Computed values

* step in which adsorbed PtF6 and adsorbed Si react to give adsorbed PtF5 and adsorbed SiF on Pt(111): harmonic transition-state theory on optB88-vdW//rev-vdW-DF2 (remark: the same calculation in rev-vdW-DF2 missed its lab check on barriers; the saddle is only one stage's, and another may be higher; DFT didn't follow the whole path) log10 of the backward rate constant in s⁻¹ (300 °C, per site at unit coverages) -10.8
* reaction RhCp(CO)2* → Rh(CO)2* + (Cp)* on Rh(211) precovered with 7.9 NH per nm², periodic surface cell of 1.78 square nanometres: rev-vdW-DF2 (remark: this method missed its lab check on clean surfaces' barriers; an adsorbate's ring lies on the surface, and has nearly left its metal) activation barrier from the adsorbed reactant 1.04 eV
* amorphous In2O3 (a-In2O3), O atom (bonded to 3 In at 2.03 to 2.09 Å), pristine structure from quench run 5: LAK on r2SCAN geometries (remark: such values missed their lab check; a learned potential made the glass) quadrupole coupling C_Q of ¹⁷O 4.06 MHz
* H_fcc/Ru(0001) at θ_H = 1, C atom (bonded to H and C, and to 2 Ru of the surface) of intact adsorbed C2H2, coverage 0.99 × 10¹⁴ cm⁻²: PBEsol ΔSCF on r2SCAN+rVV10 geometries (remark: at best metastable, as a reacted form is lower; a bond of the surface opens) core-level C 1s binding energy (from the Fermi level, calibrated to one measured line) 283.79 eV